DFT results

- m-ZrO2, Ga-on-Zr substitution (Ga_Zr), defect charge 0, electron spin 1/2, point symmetry ~C1: PBEsol on HSE06 geometries (remark: a lower, rearranged state exists) total spin population on the Ga atoms -0.01 electrons, total spin population on the O atoms 1.04 electrons, total spin population on the Zr atoms -0.04 electrons
- alpha-quartz SiO2 (P3221), Ga on Si's site next to Ga on Si's site, charge -1, spin 1/2, about C1 symmetry: PBEsol on HSE06 geometries total spin population on the Ga atoms -0.01 electrons, total spin population on the O atoms 1.01 electrons, total spin population on the Si atoms 0.00 electrons
- MgO (Fm-3m), Ga on Mg's site next to Sc on Mg's site, charge +1, spin 1/2, about C2v symmetry: r2SCAN on HSE06 geometries (remark: this charge is never the stable one) total spin population on the Ga atoms 0.41 electrons, total spin population on the Mg atoms 0.08 electrons, total spin population on the O atoms 0.52 electrons, total spin population on the Sc atoms 0.00 electrons
- β-Ga2O3 (C2/m, #12), defect pair of the H interstitial and a Li-on-Ga substitution (H_i–Li_Ga), q = 0, S = 1/2, 4-fold coordinated Ga site with a mean O–Ga distance of 1.84 Å, approximate C1 symmetry: PBEsol on HSE06 geometries total spin population on the Ga atoms -0.02 electrons, total spin population on the H atoms 0.00 electrons, total spin population on the Li atoms 0.00 electrons, total spin population on the O atoms 1.02 electrons
- InGaZnO4 (indium gallium zinc oxide) (P2/m, #10), defect pair of a N-on-O substitution and a N-on-O substitution (N_O–N_O), Ga and Zn ordered in rows, charge +1, spin 1/2, on the O site with 2 Ga and 2 Zn at a mean 1.99 Å and the O site with 2 Ga and 2 Zn at a mean 1.99 Å, about C2h symmetry: DD-PBE0 on HSE06 geometries total spin population on the Ga atoms 0.01 electrons, total spin population on the In atoms 0.00 electrons, total spin population on the N atoms 0.83 electrons, total spin population on the O atoms 0.07 electrons, total spin population on the Zn atoms 0.09 electrons
- wurtzite GaN, W interstitial (W_i), net charge +2, S = 1 spin state, roughly Cs-symmetric: DD-PBE0 on HSE06 geometries total spin population on the Ga atoms 0.15 electrons, total spin population on the N atoms 0.41 electrons, total spin population on the W atoms 1.45 electrons
- rutile SnO2 (P42/mnm, #136), defect pair of a Ta-on-Sn substitution and a Ga-on-Sn substitution (Ta_Sn–Ga_Sn), +1 charge state, S = 1/2, symmetry close to Cs: r2SCAN on HSE06 geometries total spin population on the Ga atoms -0.01 electrons, total spin population on the O atoms 1.03 electrons, total spin population on the Sn atoms -0.02 electrons, total spin population on the Ta atoms 0.00 electrons
- rutile (TiO2), defect pair of a vacancy on the O sublattice and a Ga-on-Ti substitution (V_O–Ga_Ti), defect charge 0, electron spin 1/2, point symmetry ~C1: HSE06 (remark: the defect's images may have set the spin's place) total spin population on the Ga atoms 0.00 electrons, total spin population on the O atoms 0.04 electrons, total spin population on the Ti atoms 0.96 electrons
- bixbyite In2O3, defect pair of a Mo-on-In substitution and a Ga-on-In substitution (Mo_In–Ga_In), charge +1, spin 1, on the In site with 6 O at a mean 2.18 Å and the In site with 6 O at a mean 2.19 Å, about C1 symmetry: r2SCAN on HSE06 geometries total spin population on the Ga atoms 0.01 electrons, total spin population on the In atoms 0.07 electrons, total spin population on the Mo atoms 1.59 electrons, total spin population on the O atoms 0.33 electrons
- zinc-blende GaP, Pt-on-Ga substitution (Pt_Ga), net charge +1, S = 1 spin state, roughly Cs-symmetric: PBEsol on HSE06 geometries (remark: the ground state is unsure) total spin population on the Ga atoms 0.32 electrons, total spin population on the P atoms 1.18 electrons, total spin population on the Pt atoms 0.50 electrons
- HfZrO4 (hafnium zirconium oxide) (Pc, #7), defect pair of a Ta-on-Hf substitution and a Ga-on-Hf substitution (Ta_Hf–Ga_Hf), polar orthorhombic, layer-by-layer Hf/Zr ordering on (001), defect charge +1, total spin 1/2, defect point group ≈ C1: r2SCAN on HSE06 geometries (remark: a lower, rearranged state exists) total spin population on the Ga atoms -0.01 electrons, total spin population on the Hf atoms -0.01 electrons, total spin population on the O atoms 1.03 electrons, total spin population on the Ta atoms 0.00 electrons, total spin population on the Zr atoms -0.02 electrons